Computed values

clean monoclinic ZrO₂(1̄11) slab, surface O atom (bonded to 3 Zr, and to W of the adsorbate; 0.5 Å below the adsorbate-free surface's top heavy atom) beside reacted WF6 (split into F5W (on O and Zr) and F (on Zr)), θ = 0.75 nm⁻² / r2SCAN+rVV10 (remark: other products may be lower) / minimum O–Zr bond length: 2.25 Å / d_max(O–Zr): 2.65 Å / O–W bond length to the adsorbate: 1.95 Å